Calculated properties

Crystal, Space group, Case, Functional, Remark, Result
La3Ta2N6, I4/mmm, r2SCAN structure, r²SCAN + Boltzmann transport with a constant mean free path, "this method missed its lab check; so anisotropic that a polycrystal's value can lie far from the mean; numerically unsure, as it hardly conducts in one direction", ordinary weak-field Hall coefficient at 295 K (negative if electron-like) (field along a) -35.9 ×10⁻¹⁰ m³/C; ordinary weak-field Hall coefficient at 295 K (negative if electron-like) (field along c) -12.9 ×10⁻¹⁰ m³/C; ordinary weak-field Hall coefficient at 295 K (negative if electron-like) (averaged over directions) -28.2 ×10⁻¹⁰ m³/C
YIr2Si2, P4/nmm, r2SCAN structure, r²SCAN + Boltzmann transport with a constant relaxation time, this method missed its lab check on Hall coefficients for a constant mean free path; so anisotropic that a polycrystal's value can lie far from the mean, ordinary weak-field Hall coefficient at 295 K (negative if electron-like) (field along a) 5.57 ×10⁻¹⁰ m³/C; ordinary weak-field Hall coefficient at 295 K (negative if electron-like) (field along c) -1.17 ×10⁻¹⁰ m³/C; ordinary weak-field Hall coefficient at 295 K (negative if electron-like) (averaged over directions) 3.32 ×10⁻¹⁰ m³/C
LaPd2Sb2, P4/nmm, r2SCAN structure, PBEsol + Boltzmann transport with a constant mean free path, the same calculation in r2SCAN missed its lab check, ordinary weak-field Hall coefficient at 295 K (negative if electron-like) (field along a) 2.89 ×10⁻¹⁰ m³/C; ordinary weak-field Hall coefficient at 295 K (negative if electron-like) (field along c) -1.68 ×10⁻¹⁰ m³/C; ordinary weak-field Hall coefficient at 295 K (negative if electron-like) (averaged over directions) 1.37 ×10⁻¹⁰ m³/C
Ni2ScAl, Fm-3m, r2SCAN structure, HSE06 + Boltzmann transport with a constant relaxation time, the same calculation in r2SCAN missed its lab check on Hall coefficients for a constant mean free path, ordinary weak-field Hall coefficient at 295 K (negative if electron-like) 0.801 ×10⁻¹⁰ m³/C
Rb3Cu8S6, C2/m, "r2SCAN structure, axes b < c < a", PBEsol + Boltzmann transport with a constant relaxation time, the same calculation in r2SCAN missed its lab check on Hall coefficients for a constant mean free path; so anisotropic that a polycrystal's value can lie far from the mean, ordinary weak-field Hall coefficient at 295 K (negative if electron-like) (averaged over directions) -4.72 ×10⁻¹⁰ m³/C
LuTe3, Cmcm, "r2SCAN structure, axes a < c < b", r²SCAN + Boltzmann transport with a constant mean free path, "this method missed its lab check; without dispersion, so weakly bound layers or chains may lie too far apart; so anisotropic that a polycrystal's value can lie far from the mean; numerically unsure, as it hardly conducts in one direction", ordinary weak-field Hall coefficient at 295 K (negative if electron-like) (field along a) -0.618 ×10⁻¹⁰ m³/C; ordinary weak-field Hall coefficient at 295 K (negative if electron-like) (field along b) 0.023 ×10⁻¹⁰ m³/C; ordinary weak-field Hall coefficient at 295 K (negative if electron-like) (field along c) -9.11 ×10⁻¹⁰ m³/C; ordinary weak-field Hall coefficient at 295 K (negative if electron-like) (averaged over directions) -3.24 ×10⁻¹⁰ m³/C
SrAu2Ga2, P4/nmm, r2SCAN structure, r²SCAN + SOC + Boltzmann transport with a constant mean free path, the same calculation in r2SCAN missed its lab check; the mean Hall coefficient's sign depends on the scattering that is assumed; so anisotropic that a polycrystal's value can lie far from the mean, ordinary weak-field Hall coefficient at 295 K (negative if electron-like) (field along a) 1.49 ×10⁻¹⁰ m³/C; ordinary weak-field Hall coefficient at 295 K (negative if electron-like) (field along c) -0.521 ×10⁻¹⁰ m³/C; ordinary weak-field Hall coefficient at 295 K (negative if electron-like) (averaged over directions) 0.822 ×10⁻¹⁰ m³/C
Zr2Ag, I4/mmm, r2SCAN structure, r²SCAN + Boltzmann transport with a constant mean free path, "this method missed its lab check; the mean Hall coefficient's sign depends on the scattering that is assumed; the bands' parts of the mean Hall coefficient nearly cancel, so unequal scattering could change even its sign", ordinary weak-field Hall coefficient at 295 K (negative if electron-like) (field along a) 0.338 ×10⁻¹⁰ m³/C; ordinary weak-field Hall coefficient at 295 K (negative if electron-like) (field along c) -2.27 ×10⁻¹⁰ m³/C; ordinary weak-field Hall coefficient at 295 K (negative if electron-like) (averaged over directions) -0.529 ×10⁻¹⁰ m³/C
1T-TiSe2, -, r2SCAN structure, r²SCAN + Boltzmann transport with a constant relaxation time, "this method missed its lab check on Hall coefficients for a constant mean free path; without dispersion, so weakly bound layers or chains may lie too far apart; it has a gap, or nearly one, in some functional, so may be no metal; the lattice has imaginary phonons at 295 K in one or more functionals; the mean Hall coefficient's sign depends on the scattering that is assumed; so anisotropic that a polycrystal's value can lie far from the mean", ordinary weak-field Hall coefficient at 295 K (negative if electron-like) (field along a) -41.0 ×10⁻¹⁰ m³/C; ordinary weak-field Hall coefficient at 295 K (negative if electron-like) (field along c) 143 ×10⁻¹⁰ m³/C; ordinary weak-field Hall coefficient at 295 K (negative if electron-like) (averaged over directions) 20.1 ×10⁻¹⁰ m³/C
RhGa3, P42/mnm, r2SCAN structure, r²SCAN + Boltzmann transport with a constant relaxation time, this method missed its lab check on Hall coefficients for a constant mean free path; a component's sign depends on the scattering that is assumed, ordinary weak-field Hall coefficient at 295 K (negative if electron-like) (field along a) -0.831 ×10⁻¹⁰ m³/C; ordinary weak-field Hall coefficient at 295 K (negative if electron-like) (field along c) -38.9 ×10⁻¹⁰ m³/C; ordinary weak-field Hall coefficient at 295 K (negative if electron-like) (averaged over directions) -13.5 ×10⁻¹⁰ m³/C
Sc5Pd4Si6, Immm, "r2SCAN structure, axes a < b < c", PBEsol + Boltzmann transport with a constant relaxation time, the same calculation in r2SCAN missed its lab check on Hall coefficients for a constant mean free path; so anisotropic that a polycrystal's value can lie far from the mean, ordinary weak-field Hall coefficient at 295 K (negative if electron-like) (field along a) -9.00 ×10⁻¹⁰ m³/C; ordinary weak-field Hall coefficient at 295 K (negative if electron-like) (field along b) 12.1 ×10⁻¹⁰ m³/C; ordinary weak-field Hall coefficient at 295 K (negative if electron-like) (field along c) 17.7 ×10⁻¹⁰ m³/C; ordinary weak-field Hall coefficient at 295 K (negative if electron-like) (averaged over directions) 6.91 ×10⁻¹⁰ m³/C
YSn2, Cmcm, "r2SCAN structure, axes c < a < b", HSE06 + Boltzmann transport with a constant relaxation time, the same calculation in r2SCAN missed its lab check on Hall coefficients for a constant mean free path; the mean Hall coefficient's sign depends on the scattering that is assumed, ordinary weak-field Hall coefficient at 295 K (negative if electron-like) (field along a) -0.945 ×10⁻¹⁰ m³/C; ordinary weak-field Hall coefficient at 295 K (negative if electron-like) (field along b) -0.882 ×10⁻¹⁰ m³/C; ordinary weak-field Hall coefficient at 295 K (negative if electron-like) (field along c) -0.882 ×10⁻¹⁰ m³/C; ordinary weak-field Hall coefficient at 295 K (negative if electron-like) (averaged over directions) -0.903 ×10⁻¹⁰ m³/C
sylvanite AgAuTe4, -, "r2SCAN structure, axes b < a < c", LAK + Boltzmann transport with a constant mean free path, "the same calculation in r2SCAN missed its lab check; without dispersion, so weakly bound layers or chains may lie too far apart; its Fermi surface is small, so slight doping could change this greatly; it has a gap, or nearly one, in some functional, so may be no metal; so anisotropic that a polycrystal's value can lie far from the mean", ordinary weak-field Hall coefficient at 295 K (negative if electron-like) (averaged over directions) 204 ×10⁻¹⁰ m³/C
K3Au5Pb, Imma, "r2SCAN structure, axes a < c < b", HSE06 + Boltzmann transport with a constant mean free path, the same calculation in r2SCAN missed its lab check; a component's sign depends on the scattering that is assumed; so anisotropic that a polycrystal's value can lie far from the mean, ordinary weak-field Hall coefficient at 295 K (negative if electron-like) (field along a) -43.7 ×10⁻¹⁰ m³/C; ordinary weak-field Hall coefficient at 295 K (negative if electron-like) (field along b) -5.07 ×10⁻¹⁰ m³/C; ordinary weak-field Hall coefficient at 295 K (negative if electron-like) (field along c) -33.5 ×10⁻¹⁰ m³/C; ordinary weak-field Hall coefficient at 295 K (negative if electron-like) (averaged over directions) -27.4 ×10⁻¹⁰ m³/C
YMgCu4, F-43m, r2SCAN structure, LAK + Boltzmann transport with a constant relaxation time, the same calculation in r2SCAN missed its lab check on Hall coefficients for a constant mean free path, ordinary weak-field Hall coefficient at 295 K (negative if electron-like) -0.765 ×10⁻¹⁰ m³/C
HfAg, P4/nmm, r2SCAN structure, PBEsol + Boltzmann transport with a constant relaxation time, the same calculation in r2SCAN missed its lab check on Hall coefficients for a constant mean free path; a component's sign depends on the scattering that is assumed, ordinary weak-field Hall coefficient at 295 K (negative if electron-like) (field along a) 0.453 ×10⁻¹⁰ m³/C; ordinary weak-field Hall coefficient at 295 K (negative if electron-like) (field along c) 0.945 ×10⁻¹⁰ m³/C; ordinary weak-field Hall coefficient at 295 K (negative if electron-like) (averaged over directions) 0.617 ×10⁻¹⁰ m³/C